hexagonal PaGa3 (P63/mmc) by r²SCAN → modulus of elasticity in shear 57 GPa, elastic modulus 145 GPa
orthorhombic CsNbTeO6 (Ima2) by r²SCAN → compression modulus 121 GPa
cubic Co3Al2Si3O12 (Ia-3d) by r²SCAN+U → ΔE_f -2.6 eV per atom
trigonal TlTiTe2(01-13) (P-3m1) by r²SCAN → surface energy σ 0.3 J/m2
(SF6)(F2) (R-3), (3-1-21) surface by r²SCAN+rVV10 → surface energy σ 0.1 J/m2
trigonal La6Nd4Ir23 (P-3m1) by r²SCAN (remark: 4f moments left out) → magnetic moment 0.0 Bohr magnetons per atom
tetragonal SrLa2Cu2O7 (I4mm) by r²SCAN → modulus of elasticity in shear 90 GPa, elastic modulus 227 GPa
tetragonal NaHf8Cu4Si8As4Te2Se2Cl (I4/mmm) by r²SCAN+rVV10 → D_calc 8.24 g/cc, ΔE vs. competing phases 19 meV atom⁻¹, E_coh 5.30 eV per atom, density of states at the Fermi level 0.15 per eV per atom
monoclinic Sc7Ge4 (C2/m) by r²SCAN → magnetic moment 0.0 Bohr magnetons per atom
tetragonal Ta2FeNiGe2 (I-42d) by r²SCAN → magnetic moment 0.0 Bohr magnetons per atom
monoclinic Cu15V9O32 (C2/m), neutral missing oxygen atom by r²SCAN → change in total supercell magnetisation on introducing a vacancy -2 μ_B
monoclinic CoAl3O6 (Pc) by r²SCAN → mean atomic volume 8 Å3/atom